Calculated properties

Calculations on O5 Se1 Ti6 (space group P-62m) (+2% isotropic strain within the (10-10) plane) with CHGNet 0.3.0 (machine-learned potential) yield a volume per atom of 11.2 A^3/atom.
Calculations on Au2 Ba5 O8 (space group I4/mmm) with MACE-MPA-0 (machine-learned potential) yield a shear modulus (VRH average) of 22.75 GPa, a polycrystalline Young's modulus (Hill) of 61.57 GPa, an elastic stiffness constant C11 of 100.6 GPa, an elastic stiffness constant C12 of 92.16 GPa, an elastic stiffness constant C13 of 28.55 GPa and an elastic stiffness constant C33 of 133.4 GPa.
With DD-r2SCANH, we obtain for Al1 Au1 Zr1 (space group F-43m) a calculated electronic band gap of 0.89 eV.
With PET-OMat-S (machine-learned potential), we obtain for Al3 As1 Ga1 N3 (space group Pm) (+0.8% strain applied along the [100] axis) a wavenumber of the lowest-lying optical phonon at the Brillouin zone centre (negative if imaginary) of 109.2 cm⁻¹.
With vdW-DF3-opt1, we obtain for Ag1 As1 Li2 (space group P6₃/mmc) an electronic density of states near the Fermi level (within about 0.2 eV) of 0.063 states/eV per atom.
With DFT-r2SCAN, we obtain for Ra3Sr2CaSe3Te3 (space group Cm) an average ε∞ of 5.117 and a n∞ (orientational average) of 2.262.
With GW (G0W0@r2SCAN), we obtain for Br3 Mg1 P1 Zn2 (space group Pm) (at the lattice parameters of CdZn₂PBr₃) a calculated electronic band gap of 3.49 eV.
Calculations on Al1 Ga5 P1 Sb5 (space group P3m1) with PET-OMat-S (machine-learned potential) yield a wavenumber of the lowest-lying optical phonon at the Brillouin zone centre (negative if imaginary) of 28.35 cm⁻¹, an isotropic average of the lattice thermal conductivity tensor at 300 K of 12.02 W m-1 K-1, a κph(300 K) perpendicular to the c axis of 13.27 W m-1 K-1, a c-axis lattice thermal conductivity at 300 K of 9.511 W m-1 K-1 and an isotopically pure lattice thermal conductivity κ_pure at 300 K, averaged over x, y and z of 12.19 W m-1 K-1.